Simulation summary

r²SCAN gives a Ga atom (bonded to 4 O; 3.85 Å from the defect) (the higher in shift of 2 such) at interstitial H (charge -1; as a hydroxyl; nearest metals Ga at 2.4 Å, Ga at 2.5 Å, Zn at 2.5 Å, Zn at 2.7 Å and In at 2.9 Å) in low-density a-InGaZnO4 model with ρ = 5.53 g·cm⁻³ (remark: not checked against measurements; a learned potential made the glass; metals trap two of the electrons, and in HSE06 such forms are almost never as stable as charge +1; includes a lasting rearrangement of the glass; without the cell's charged background, about 0.2 eV higher per unit of positive charge; with the core hole its sign may differ) an initial-state Ga 1s core-level binding energy shift relative to the Ga average in the defect-free film of 0.29 eV and an initial-state Ga 1s core-level shift (CLS) from the same atom's binding energy in the pristine structure of -0.02 eV.
r²SCAN predicts that a Ga atom (bonded to 5 O; 3.76 Å from the defect) at an O vacancy holding one H (charge -1; as H on metal; the missing O was bonded to 3 Ga; nearest metals Ga at 1.7 Å, Ga at 1.9 Å, Ga at 2.3 Å, Ga at 3.4 Å and Ga at 3.6 Å) in Ga2O3 in the amorphous state (remark: not checked against measurements; a learned potential made the glass; metals trap two of the electrons, and in HSE06 such forms are almost never as stable as charge +1; without the cell's charged background, about 0.2 eV higher per unit of positive charge; with the core hole its sign may differ) has an initial-state Ga 1s core-level binding energy shift relative to the Ga average in the defect-free film of -0.52 eV and an initial-state Ga 1s core-level shift (CLS) from the same atom's binding energy in the pristine structure of -0.32 eV.
r²SCAN predicts that a Ga atom (bonded to 4 O; 3.82 Å from the defect) at an O vacancy (charge +2; the missing O was bonded to 1 In, 1 Ga and 1 Zn; nearest metals In at 2.2 Å, Ga at 2.5 Å, Zn at 2.7 Å, Zn at 3.0 Å and Ga at 3.8 Å) in amorphous In-Ga-Zn oxide (In:Ga:Zn = 1:3:2) (remark: not checked against measurements; a learned potential made the glass; includes a lasting rearrangement of the glass; without the cell's charged background, about 0.2 eV higher per unit of positive charge; with the core hole its sign may differ) has an initial-state Ga 1s core-level binding energy shift relative to the Ga average in the defect-free film of -0.14 eV and an initial-state Ga 1s core-level shift (CLS) from the same atom's binding energy in the pristine structure of 0.20 eV.